Computed values

polar orthorhombic (Pca21) HfO2 with Sn on 6.25% of the cation sites ((111) film at 0% biaxial strain, one quasi-random Hf30Sn2O64 cell) was studied in r2SCAN+rVV10, where its mean atomic charge of Sn from Bader analysis equals 2.60 e, its mean atomic charge of Hf from Bader analysis equals 2.73 e and its mean atomic charge of O from Bader analysis equals -1.36 e.
Within r2SCAN+rVV10, polar orthorhombic (Pca21) ZrO2 with Sn on 25% of the cation sites (stress-free, one quasi-random Zr24Sn8O64 cell) is found to have a mean atomic charge of Sn from Bader analysis of 2.59 e, a mean atomic charge of Zr from Bader analysis of 2.69 e and a mean atomic charge of O from Bader analysis of -1.33 e.
Within r2SCAN+rVV10, Hf0.5Zr0.5O2 in the monoclinic P21/c structure, Sn content 6.25% of cation sites, uncompensated oxygen-vacancy content 3.12% of oxygen sites (fully relaxed Hf15Zr15Sn2O62 supercell, one special quasi-random structure) is found to have a mean atomic charge of Sn from Bader analysis of 1.45 e, a mean atomic charge of Hf from Bader analysis of 2.71 e, a mean atomic charge of Zr from Bader analysis of 2.67 e and a mean atomic charge of O from Bader analysis of -1.35 e.
Within r2SCAN+rVV10, non-polar orthorhombic (Pbcn) Hf0.5Zr0.5O2 with Sn on 37.5% of the cation sites (stress-free, one quasi-random Sn12Hf10Zr10O64 cell) is found to have a mean atomic charge of Sn from Bader analysis of 2.61 e, a mean atomic charge of Hf from Bader analysis of 2.74 e, a mean atomic charge of Zr from Bader analysis of 2.71 e and a mean atomic charge of O from Bader analysis of -1.34 e.